Simulation summary

When the Ta$_{2}$Ni/4H-SiC (0001) contact is calculated with r²SCAN, the specific interfacial energy is 1.20 J m-2.
We ran r²SCAN on the Rh$_{2}$Sn/N-terminated diamond (100) contact and found that its specific interfacial energy is 4.12 J m-2.